{"formula": "InGaZnO4", "sg": "P2/m", "case": "Zn on Ga's site next to Zn on Ga's site, Ga and Zn ordered in rows, charge +1, spin 3/2, about Cs symmetry, nucleus: Zn with 5 O at 1.96 to 2.07 Å, part of the defect, 2.0 Å from the atom with the most spin", "xc": "hybrid DFT (HSE06)", "remark": "the isotropic part lacks core polarization", "a_iso(⁶⁷Zn) [MHz]": -12.9, "b(⁶⁷Zn) (hyperfine convention A∥ = a + 2b) [MHz]": 0.26}
{"formula": "ZnO", "case": "hydrogen-vacancy pair (Hᵢ–V_Zn), charge 0, spin 1/2, about C1 symmetry, nucleus: Zn with 4 O at 1.94 to 2.00 Å, 2.0 Å from the atom with the most spin, the higher in isotropic coupling's size of 2 such", "xc": "PBEsol on HSE06 geometries", "remark": "the isotropic part lacks core polarization", "a_iso(⁶⁷Zn) [MHz]": -13.1, "b(⁶⁷Zn) (hyperfine convention A∥ = a + 2b) [MHz]": -2.13}